{"formula": "pristine W(110) compared to a-SiO2 with a surface OH density of 4.1 per nm²", "case": "initial uptake of dichlorobis(cyclopentadienyl)hafnium after the inhibitor bis(dimethylamino)dimethylsilane (100 Pa; a full layer wherever it stays), precursor pressure at the surface 10 Pa", "xc": "transition-state theory on optB88-vdW//r2SCAN+rVV10 (no better than guessing on published processes)", "remark": "r2SCAN+rVV10 missed its lab check on sticking probabilities; first steps on ideal surfaces, not a film's selectivity; one patch of a glass that a learned potential made; the reference surface relaxed to a lower form; the slab has a lower form; this approach missed its lab check on selectivity; uptake on SiO2 may be too high; uptake on W(110) may be too high", "log10 of the uptake rate on W(110) over that on SiO2 (150 °C)": -1.1, "log10 of the uptake rate on W(110) over that on SiO2 (250 °C)": -0.6, "log10 of the uptake rate on W(110) over that on SiO2 (350 °C)": -0.3}